crystal; symmetry; method; calculated direct band gap [eV]
Cs₄Sn₃I₂Br₁₀; #8; HSE06; 0.95